Simulation summary

* RuO2 (P42/mnm): DFT (PBE) a 4.523 Å, lattice parameter c 3.119 Å, crystal density 6.925 g/cm^3, mean NN distance 1.955 Å; vs lab value: a = 4.51, c = 3.11 Å (tetragonal), density = 7.05 g/cm³ (tetragonal, 298 K)